DFT (PBEsol) gives LiNiO2 (space group C2/c) an average volume per atom of 8.9 A^3/atom.

SevenNet-l3i5 (machine-learned potential) gives RuCoSi (space group P4/nmm) (-3% biaxial strain in the (001) plane) an average volume per atom of 12.1 A^3/atom.